DFT results

Crystal & Symmetry & System & Functional & Remark & Result \\
\hline
hafnium silicate & I4$_{1}$/amd, No. 141 & Mo interstitial, in the lowest-energy configuration along its migration path & r2SCAN & the supercell may bias an open shell's anisotropy; not checked against measurements & lowest principal value of the elastic dipole (positive if it expands the crystal) (charge +2, Fermi level at the valence band top) 12.5 eV; middle principal value of the elastic dipole (positive if it expands the crystal) (charge +2, Fermi level at the valence band top) 13.7 eV; highest principal value of the elastic dipole (positive if it expands the crystal) (charge +2, Fermi level at the valence band top) 26.8 eV \\
Mo(110) covered by a half-monolayer O adlayer in threefold hollows, (2×1) periodicity & - & one impact of a neutral 50 eV Ar atom, tilted 75° from normal incidence, impact parameter 1.77 Å relative to O 1.1 Å above the top and 0.94 Å relative to O 1.1 Å above the top, 0 K, depth referenced to the highest host atom (negative above) & r2SCAN molecular dynamics & one trajectory, not a mean & depth of the projectile (at 153.8 fs) -4.75 Å \\
CuAu-I ordered InGaAs2 & P-4m2 & Zn on Ga's site next to a vacancy of As, In and Ga in alternate (001) planes (the real alloy is mostly random), charge +2, atom: In with 3 As at 2.57 to 2.58 Å, 3.1 Å from the defect & r2SCAN ΔSCF & such values missed their lab check, which had only other elements; one k-point can split like atoms by about 0.3 eV & initial-state part of the In 3d shift (relative to the perfect crystal) 1.00 eV \\
θ-alumina & C2/m, No. 12 & Hf substituting for Al paired with N substituting for O, most favourable atomic arrangement for each defect charge & r2SCAN & not checked against measurements & transition level above valence band (0/-1) 5.26 eV; pressure coefficient of the transition level's height above the valence band (0/-1) 9 meV/GPa; pressure coefficient of the transition level's depth below the conduction band (0/-1) 36 meV/GPa \\
gas-phase ligand-exchange reaction Sb(N(CH$_{3}$)$_{2}$)3 + BH$_{3}$ → SbH(N(CH$_{3}$)$_{2}$)2 + BH$_{2}$N(CH$_{3}$)$_{2}$ & - & - & PW6B95-D3(BJ)//ωB97X-D3(BJ) & not checked against measurements & activation enthalpy at 298 K (from separated reactants, singlet path) -112.1 kJ/mol \\
single layer of WSe$_{2}$ & - & one impact of a neutral 25 eV Xe atom, incidence along the surface normal, lateral distance 0.51 Å to an Se at the top and 1.48 Å to a W 1.7 Å below the top, slab temperature 0 K & r2SCAN molecular dynamics & not checked against measurements; one trajectory, not a mean & number of the slab's bonds left broken (between the atoms that remain, after relaxing) 2; number of new bonds in the slab (between the atoms that remain, after relaxing) 1 \\
amorphous InZnO_x (In/Zn = 1/2) & - & interstitial H (charge -1; with two electrons trapped on metals) & r2SCAN & not checked against measurements; a learned potential made the glass; without the cell's charged background, about 0.2 eV higher per unit of positive charge; with the core hole its sign may differ; most sites may ionize in a larger cell; most sites include a lasting rearrangement of the glass; most sites are probably less stable than at charge +1 & initial-state O 1s binding-energy shift (averaged over the O other than a hydroxyl's within 4 Å of the defect, relative to the same atoms without it, mean over 29 sites) -0.04 eV; initial-state O 1s binding-energy shift (averaged over the O other than a hydroxyl's within 4 Å of the defect, relative to the same atoms without it, lowest of 29 sites) -0.27 eV; initial-state O 1s binding-energy shift (averaged over the O other than a hydroxyl's within 4 Å of the defect, relative to the same atoms without it, highest of 29 sites) 0.13 eV \\
cubic zinc sulfide & - & Pd interstitial & HSE06 & - & distance from the Pd atom to its nearest neighbour, S (charge +2) 2.46 Å; distance from the Pd atom to its nearest neighbour, Zn (charge +1) 2.55 Å; distance from the Pd atom to its nearest neighbour, S (charge 0) 2.39 Å \\
rutile MgF2 & P42/mnm & interstitial Ar & r2SCAN & the guest may have taken a host atom's site; this charge state isn't settled & Bader charge of the Ar atom (defect charge +1) -0.01 e \\
N vacancy near the interface of a SiO$_{2}$ layer on the polar faces of GaN & - & 0.7 Å into the GaN from interface 2, the N face, (000-1), of GaN against SiO2, total charge +1, reaction: among the atoms of the N vacancy + H2, a step that breaks Ga-H and Si-H and forms Ga-H and Si-H & r2SCAN & one path at one site in one model; a more direct path may be much lower; the products have a lower arrangement; only H's modes are counted, with one too many at the saddle; not checked against measurements & zero-point correction to the forward barrier (with hydrogen) -0.055 eV; zero-point correction to the forward barrier (with deuterium) -0.039 eV; zero-point correction to the reverse barrier (with hydrogen) -0.023 eV; zero-point correction to the reverse barrier (with deuterium) -0.016 eV; zero-point correction to the reaction energy (with hydrogen) -0.033 eV; zero-point correction to the reaction energy (with deuterium) -0.023 eV \\
bare monoclinic ZrO2(-111) & - & Cl atom (bonded to Ti) of intact adsorbed TiCl4, coverage 0.75 per nm² & HSE06 ΔSCF on r2SCAN+rVV10 geometries & its lab check passed, but had no case like this & core-level Cl 2p3/2 binding energy (from the vacuum level of the adsorbate-free surface, calibrated to one measured line) 204.25 eV \\
InAlP2 (P-4m2) with Be on 12.5% of the Al sites (1.4×10²¹ cm⁻³) & - & ordered alloy, periodic array of neutral dopants, at the undoped r2SCAN lattice, no spin-orbit coupling & r2SCAN & not checked against measurements & dopant scattering potential for holes (rms matrix element times cell volume, between states 0.78 Å⁻¹ apart and 0.21 eV from the band edge) 31 eV Å³ \\
amorphous GaZnO_x (Ga/Zn = 2/1) & - & Ga atom (bonded to 4 O; to 5 O without the defect; 2.47 Å from the defect) at an O vacancy holding one H (charge +1; as H on metal; the missing O was bonded to 2 Ga and 1 Zn; nearest metals Zn at 1.9 Å, Ga at 2.0 Å, Ga at 2.5 Å, Ga at 3.1 Å and Ga at 3.2 Å) & HSE06 on r2SCAN geometries & such values missed their lab check; a learned potential made the glass & quadrupole coupling C_Q of ⁷¹Ga 7.0 MHz \\
hydroxylated anatase TiO2(001), with 4.7 terminal OH per nm² & - & C atom (bonded to H, O and C, and to O of the surface) of intact adsorbed butanal, coverage 0.78 per nm² & r2SCAN ΔSCF on r2SCAN+rVV10 geometries & not checked against measurements; the real surface's full reconstruction is left out; at best metastable, as a reacted form is lower; a bond of the surface opens & core-level C 1s binding-energy shift (relative to C bonded to H, O and C in gaseous butanal) 0.04 eV; initial-state part of the C 1s shift (relative to C bonded to H, O and C in gaseous butanal) 1.88 eV; final-state (screening) part of the C 1s shift (relative to C bonded to H, O and C in gaseous butanal) -1.84 eV \\
orthorhombic strontium bismuth tantalate & Cmc2$_{1}$, No. 36 & Sc substituting for Ta & HSE06 & - & distance from the Sc atom to its nearest neighbour, O (charge +2) 1.98 Å; displacement of the Sc atom from the lattice site (charge +2) 0.18 Å; distance from the Sc atom to its nearest neighbour, O (charge +1) 1.95 Å; displacement of the Sc atom from the lattice site (charge +1) 0.27 Å; distance from the Sc atom to its nearest neighbour, O (charge -2) 2.01 Å; displacement of the Sc atom from the lattice site (charge -2) 0.04 Å \\
Co_4/m-HfO$_{2}$(-111) with 2.3 terminal OH/nm² and 2.3 bridging OH/nm² & - & unreacted adsorbed state & rev-vdW-DF2 & the same calculation in r2SCAN+rVV10 missed its lab check & energy of the heaped or upright form less the flat-lying form -0.57 eV \\